First-principles data

Task: estimate the HSE06+D3 result for InGa3Sb4 [#215].
Answer: net magnetic moment μ 0.00 μB/atom

Q: What does DFT-r2SCAN give for NaSnF5 [#15]?
A: The formation energy from the elements is -2.83 eV per atom.

Q: What does DFT-r2SCAN give for MgNi2F6 [P-31m]?
A: The volumetric mass density is 4.38 g/cm³, the energy above the convex hull of competing phases is 30 meV atom⁻¹ and the crystal binding energy relative to isolated atoms is 4.55 eV per atom.

Q: What does DFT-r2SCAN give for the (11-3) surface plane of ZrNi3Si2 [#12]?
A: The r2SCAN energy change on adsorption of H2S without dissociation is -0.97 eV.

Task: estimate the DFT-HSE06 result for NASICON-type AgTi2(PO4)3 (no spin).
Answer: formation energy from the elements -2.51 eV per atom

Q: What does an optimally tuned hybrid (PBE-based) give for AgInTeS [I212121]?
A: The tuned percentage of short-range HF exchange is 30.5 % and the Wannier spread Ω of the orbital used for tuning is 3.24 Å².

Task: estimate the DFT-r2SCAN result for BaSrAuN [#63].
Answer: volumetric mass density 7.10 g/cm³, energy above the convex hull of competing phases -6 meV atom⁻¹ and crystal binding energy relative to isolated atoms 3.75 eV per atom

Q: What does RPBE give for the (001) surface of Tm2Rh3Ge5 [C2/c] (remark: on (001), C next to Rh and Tm, O to Ge and Tm)?
A: The DFT-RPBE CO2 dissociation barrier relative to the adsorbed molecule is 0.99 eV, the dissociative adsorption barrier of gas-phase CO2 (RPBE) is 0.663 eV and the DFT-RPBE transition state energy for dissociative chemisorption of CO2 is 0.66 eV.

Task: estimate the DFT-r2SCAN result for CoGe [Pm-3m].
Answer: volumetric mass density 8.98 g/cm³, crystal binding energy relative to isolated atoms 4.19 eV per atom and D(E_F) 0.248 per eV per atom
In experiments on CoGe (Ni3Sn4 type, C2/m), the density is 8.24 g/cm³ (pycnometric).

Task: estimate the DFT-r2SCAN result for Sc3SiS2 [C2/m].
Answer: net magnetic moment μ 0.00 μB/atom

Q: What does DFT-r2SCAN give for CuVO2 [R-3m] (remark: the magnetic order is undecided)?
A: The maximum magnetic moment on an individual atom is 1.44 μ_B and the saturation magnetisation μ_0M_s is 0.00 T.

Q: What does DFT-r2SCAN give for Sr32NbV7N32 [#1]?
A: The formation energy from the elements is -1.10 eV per atom.

Task: estimate the HSE06+D3 result for Mo7TeF48 [#229].
Answer: bandgap calculated with spin–orbit coupling (SOC) 6.22 eV, volumetric mass density 2.76 g/cm³ and energy above the convex hull of competing phases 24 meV atom⁻¹

Q: What does DFT-r2SCAN give for the (0001) surface plane of Zr2InN [#194] (remark: on the Zr side of (0001), next to Zr)?
A: The final-state energy for H2O dissociation onto adjacent sites (r2SCAN) is -3.65 eV.

Q: What does DFT-PBEsol give for V2AlC MAX phase [#194]?
A: The average volume per atom is 11.7 A^3/atom.

Q: What does r2SCAN+D4 give for Nb2Se2S [#11]?
A: The B_0 is 80 GPa.